First-principles data

crystal & symmetry & system & method & remark & result \\
\hline
W2Cr2CN3 & P-6m2 & - & HSE06 hybrid DFT & - & density of states within about 0.4 eV of the Fermi level 0.427 states/eV per atom \\
TaRh2Ni & I4/mmm & (100) surface, 7.7 Å film & LDA (VWN) & - & density of states within about 0.2 eV of the Fermi level 0.893 states/eV per atom \\
Sc4BiSe3 & Pmmm & neutral Bi-on-Sc antisite (site 3 of 3), 32-atom cell, from the pure elements & r²SCAN+SOC & doubtful: it includes the strain energy of another functional's geometry & formation energy 4.28 eV \\
Nb2VMo & F-43m & (110) surface, 8.9 Å film & DFT (PBEsol) & - & surface energy 2.53 J/m2 \\
In2Al2N3Sb & Pm & - & HSE12 & - & density of states within about 0.4 eV of the Fermi level 0.100 states/eV per atom \\
Mg2FeO4 & I4_1/amd & V_O× defect, 28-atom cell & HSE06 hybrid DFT & - & density of states within about 0.4 eV of the Fermi level 0.097 states/eV per atom; spin polarisation near the Fermi level 99.70 %; net spin moment of the cell 18 μB; largest spin moment on one atom 3.914 μB \\
Bi8S9O3 & P1 & - & BLYP+D3(BJ) & doubtful: it includes the strain energy of another functional's geometry & energy of mixing from Bi2O3 and Bi2S3 in the P31c structure 38.03 meV/atom \\
Rh4SiP & R-3m & As_P defect, 1 in 4 & DFT (PBEsol) & - & density of states within about 0.4 eV of the Fermi level 0.576 states/eV per atom \\
bcc Mo & - & Ce_Mo defect, 1 in 32 & r2SCAN meta-GGA & - & lattice constant a 3.163 Å; mean distance from the doped site to its 8 nearest neighbours 2.756 Å; change in volume per atom 1.173 % \\
LaY3In2 & Pmc2_1 & (110) slab, 14.0 Å film & HSE12 & - & work function 3.52 eV \\
Sb5Se8 & F-43m & Te_Se defect (3-fold site), 1 in 32 & rev-vdW-DF2 & doubtful: the cells may differ in a second way, such as a distortion that only some of them made, so their differences needn't come from the stated change & density of states within about 0.4 eV of the Fermi level 0.239 states/eV per atom \\
TaNiSi & P-62m & (10-10) slab, 15.9 Å film & BEEF-vdW & - & density of states within about 0.2 eV of the Fermi level 0.771 states/eV per atom \\
La2ScZrAs4 & P2/m & V_Zr× defect, 32-atom cell, from the pure elements & r2SCAN meta-GGA & - & formation energy 4.79 eV \\
La3GaO & Pm-3m & Cl substituting for O, 1 in 8 & r2SCAN meta-GGA & - & lattice constant a 5.060 Å; mean distance from the doped site to its 6 nearest neighbours 2.679 Å; change in volume per atom 3.101 % \\
Na2CdSiSe4 & I-4 & (100) slab, 6.7 Å film & HSE06 hybrid DFT & - & ionization potential 6.14 eV \\
Ba3CaTe2Se2 & Cmmm & - & r2SCAN meta-GGA & - & formation energy -2.13 eV/atom \\
Hg2SiS4 & I-4 & Ga_Hg defect (site 2 of 2), 1 in 10 & r2SCAN meta-GGA & - & substitution energy -0.17 eV \\
SnZrO3 & R-3 & atomically thin sheet, 1 layer & r²SCAN+rVV10 & - & hole mass (harmonic mean over directions) 1.621 m_e \\
B2 VRu & - & - & r²SCAN-L & - & density of states within about 0.4 eV of the Fermi level 1.705 states/eV per atom \\
Ag2HgGeS3Se & Cm & - & DFT (PBEsol) & - & formation energy -0.22 eV/atom \\
Cd3HgSe2Te2 & Cmm2 & Bi substituting for Se, 1 in 8 & HSE06 hybrid DFT & - & calculated widest gap near the Fermi level 0.277 eV; calculated gap between filled and empty levels 0.000 eV \\
Ca2ZrPd9 & P4/mmm & Pd_i× defect, 24-atom cell, from the pure elements & r²SCAN+SOC & doubtful: it includes the strain energy of another functional's geometry & formation energy 2.07 eV \\
AgP2BiSe6 & R-3 & atomically thin sheet, 2 layers & rev-vdW-DF2 & - & hole mass (harmonic mean over directions) 1.181 m_e \\
MgSn7O8 & Amm2 & atomically thin sheet, 2 layers & HSE06+D3(BJ) & doubtful & ionization potential 4.79 eV \\
In2S3 & Fddd & (010) slab, 10.7 Å film & PET-OMAD-S (machine-learned potential) & - & surface energy 0.32 J/m2 \\
Ca2AsI & R-3m & - & DFT (PBEsol) & - & calculated band gap 1.37 eV \\
2H-TaS2 & P6_3/mmc & P_S defect, 1 in 16 & HSE03 & doubtful: the cells may differ in a second way, such as a distortion that only some of them made, so their differences needn't come from the stated change & density of states within about 0.4 eV of the Fermi level 0.523 states/eV per atom \\
IrRhZnGa & F-43m & (110) slab, 6.3 Å film & r²SCAN+SOC & - & calculated band gap 0.00 eV \\
LiTiSi2O6 & C2/c & - & HSE12 & - & calculated band gap 3.17 eV \\
V4Mo5 & I4/mmm & - & PET-OMat-S (machine-learned potential) & - & lowest optical phonon at the zone centre (negative if imaginary) 137.8 cm⁻¹ \\
Hf3S2SeTe3 & P31m & sheet, 2 layers & HSE06+D3(BJ) & - & calculated smallest direct gap 1.229 eV \\
Y2CrMnO6 & P2_1/c & - & HSE06 hybrid DFT & not the ground state & largest spin moment on one atom 3.455 μB \\